Calculations on a platinum interstitial in ordered Hf0.5Zr0.5O2 [Cmmm] (μ_i = μ_i(pure element) for every species) with r²SCAN with HSE06 band edges (remark: a lower state may be missing; not checked against measurements) yield a defect formation energy with E_F halfway between the VBM and CBM of 4.25 eV and a most stable charge state with the Fermi level at midgap of 2 e. With r²SCAN with HSE06 band edges, we obtain for a silver-for-lead substitution in ordered PbZr0.5Ti0.5O3 [R3m] (Wyckoff site 3a, coordination number 9 with O ligands, mean distance 2.77 Å, each chemical potential equal to the energy per atom of the pure element) (remark: not checked against measurements) a defect formation energy with E_F halfway between the VBM and CBM of 1.99 eV and a most stable charge state with the Fermi level at midgap of -1 e. Calculations on thermal ALD of RuAl on Al/Ru-terminated RuAl(110) from Ru(Me-amd)2(CO)2, then AlH3(N(CH3)3) (doses: 10 Pa for 2 s then 100 Pa for 10 s, with 5 s purges, Me-amd: N,N'-dimethylacetamidinate) with a mean-field microkinetic model on r²SCAN+rVV10//rev-vdW-DF2 (worse than guessing on published processes) (remark: this model missed its lab check; the precursor already loosens a ligand as it lands; the model has no sink for the precursor's carbon, so any that stays limits growth; the slab's lower magnetic state isn't used; the cycles deposit an excess of the co-reactant's metal, with solid Al2O3 favoured; the co-reactant alone keeps depositing its own metal) yield a net GPC (Al, 100 °C) of 2.1e+06 atoms/nm², a net GPC (Ru, 100 °C) of 0.00 atoms/nm², a net GPC (Al, 200 °C) of 1.1e+07 atoms/nm² and a net GPC (Ru, 200 °C) of 0.13 atoms/nm². With r²SCAN ΔSCF on r²SCAN+rVV10 geometries, we obtain for an O atom (in C4H12NO3Si; bonded to O and Si; accepting an H bond from O) of the adsorbed product of the step O-SiH2(NEt2)* + O3 → O-SiH(NEt2)(OOOH)* (earlier: SiH2(NEt2)2 binds at O-H and loses NEt2 as HNEt2) on α-cristobalite SiO2(101) surface with 4.9 single silanol groups per nm² (adsorbate coverage of 0.61 per nm²) (remark: not checked against measurements; the product may have lower forms) an initial-state O 1s CLS vs O bonded to O in O3(g) of -1.01 eV. With ωB97X-D3(BJ), we obtain for the bimolecular gas-phase exchange ScCl3 + SiF4 → ScCl2F + SiClF3 a length of the newly formed Sc–F bond in the first product of 1.82 Å, a Mayer bond order of the first product's new scandium–fluorine bond of 0.96, a partial atomic charge (Hirshfeld) on Sc in product 1 of 0.80 e, a new Si–Cl bond length in the second product of 2.00 Å, a Mayer bond order of the second product's new silicon–chlorine bond of 1.28 and a charge on the silicon centre in the second product by Hirshfeld partitioning of 0.59 e. Calculations on As on Si's site next to vanadium (V, which isn't a vacancy) on Si's site in 4H-SiC [P63mc] (on the hexagonal site of Si and the quasi-cubic site of Si, net spin 0 μB at charge +2 and 1 μB at charge +1) with HISS (remark: the pair isn't bound at some charges; such values missed their lab check) yield a reorganization energy in charge state +2, from the optimized geometry of charge state +1 of 0.38 eV, a Huang–Rhys factor S for relaxation in charge state +2 from the geometry of charge state +1 of 4.5, an effective vibrational energy ħΩ of the charge +2 state along the +2/+1 configuration coordinate of 76 meV, a reorganization energy in charge state +1, from the optimized geometry of charge state +2 of 0.39 eV, a Huang–Rhys factor S for relaxation in charge state +1 from the geometry of charge state +2 of 4.7 and an effective vibrational energy ħΩ of the charge +1 state along the +2/+1 configuration coordinate of 75 meV. Calculations on the reaction 6 AlH3(N(CH3)3)(g) + 2 WOF4(g) → W(s) + WO2F2(g) + 6 AlF(g) + 6 N(CH3)3(g) + 9 H2(g) with r²SCAN+rVV10//rev-vdW-DF2 (remark: this method missed its lab check, putting depositions too far uphill) yield an E_elec(products) − E_elec(reactants) of 6.55 eV, a free energy change of the reaction at 200 °C, 1 bar of each gas of -3.00 eV, a free energy change of the reaction at 300 °C, 1 bar of each gas of -4.85 eV and a free energy change of the reaction at 400 °C, 1 bar of each gas of -6.70 eV. Calculations on the gas-phase protolysis WCl4F2 + HF → WCl3F3 + HCl with PBE0-D3(BJ)//ωB97X-D3(BJ) (remark: the same calculation in ωB97M-V missed its lab check on transition metals' reaction enthalpies) yield an enthalpy change of the reaction at 298 K of -23.4 kJ/mol. With DD-PBE0 on HSE06 geometries, we obtain for a niobium–oxygen defect pair (Nb_Hf–O_i) in monoclinic HfO2 (charge -2, spin 1/2, about C1 symmetry, nucleus: Nb with 8 O at 2.03 to 2.37 Å, part of the defect and with the most spin) an integrated spin magnetization in the atom's Voronoi volume of 0.780 electrons. Calculations on the surface reaction SiH3Cl* → SiH3* + Cl* on NiSi (111), Ni/Si-terminated, carrying 1.9 EtCp per nm² beforehand (lateral cell area: 1.54 nm²) with harmonic transition-state theory on RPBE//rev-vdW-DF2 (remark: an adsorbed state may be short-lived; the reactant is unbound in this method, so this means little) yield a log10 of the rate constant of the forward reaction in s⁻¹ at 200 °C of 10.5, a log10 of the rate constant of the forward reaction in s⁻¹ at 300 °C of 10.8 and a log10 of the rate constant of the forward reaction in s⁻¹ at 400 °C of 11.0. With HSE06, we obtain for a sulfur–vacancy defect pair (S_As–V_In) in CuAu-type In0.5Ga0.5As (alloy with ordered site occupancies, energetically preferred defect structure taken separately for each charge) (remark: the spin is unsure; not checked against measurements) a trap level E_t − E_v (-1/0) of 0.17 eV, a pressure coefficient of ε(0/-1) − E_V of -38 meV/GPa and a pressure coefficient of the energy separation from the (0/-1) level up to the CBM of 142 meV/GPa. Calculations on an In atom (bonded to 3 O and 1 H; to 4 O without the defect; 1.82 Å from the defect) at an O vacancy holding one H (charge +1; as H on metal; the missing O was bonded to 2 In and 1 Ga; nearest metals Ga at 1.9 Å, In at 1.9 Å, In at 2.5 Å, Ga at 2.9 Å and Zn at 3.0 Å) in In-Ga-Zn oxide (amorphous, 2:3:1 metal atomic ratio) with r²SCAN (remark: such values missed their lab check, which had only other elements; a learned potential made the glass; the sign means little, as η is near 1) yield a quadrupole coupling constant C_Q of ¹¹⁵In of -298 MHz and an EFG asymmetry parameter η of 0.93. With HISS, we obtain for interstitial H next to interstitial H in beta-Si3N4 [P63/m] (net spin 0 μB at charge +2 and 1 μB at charge +1) (remark: one charge is never the lowest (negative U); the pair isn't bound at some charges; this method missed its lab check) a trap level E_t − E_v (+1/+2) of 4.47 eV and a trap depth E_c − E_t (+1/+2) of 2.15 eV. Calculations on the adsorbed product of the step W(CO)6 → W(CO)5* + CO* on bare Ru(0001) (coverage 0.99 per nm²) with r²SCAN on r²SCAN+rVV10 geometries (remark: the product may have lower forms) yield a work function of the adsorbate-covered surface of 5.36 eV. Calculations on an In atom (with a share of the trapped electrons; neighbours O at 2.06, 2.13 and 2.15 Å; nearest metal In at 2.84 Å; 3.14 Å from the defect) at interstitial H (charge -1; as a hydroxyl; nearest metals Zn at 2.5 Å, Zn at 2.6 Å, In at 2.7 Å, In at 2.8 Å and In at 3.1 Å) in In-Ga-Zn oxide (amorphous, 1:3:6 metal atomic ratio) with LAK on r²SCAN geometries (remark: such values missed their lab check, which had only other elements; a learned potential made the glass; metals trap two of the electrons, and in HSE06 such forms are almost never as stable as charge +1) yield a quadrupole coupling constant C_Q of ¹¹⁵In of 326 MHz and an EFG asymmetry parameter η of 0.19. With r²SCAN+rVV10, we obtain for a surface O atom (bonded to 2 H and Ti; donating an H bond to O; 0.4 Å above the adsorbate-free surface's top heavy atom) beside reacted MeSO3H (split into CH3O3S (on Ti) and H (on O)) on hydroxylated anatase TiO2(001) at a terminal OH coverage of 4.7 nm⁻² (adsorbate coverage of 0.78 per nm²) (remark: the real surface's full reconstruction is left out; other products may be lower) a smallest bond length d(O–H) of 0.97 Å, a longest O-H bond distance of 1.00 Å, an O-Ti bond distance of 2.08 Å and a H···O hydrogen-bond length (as donor) of 1.63 Å.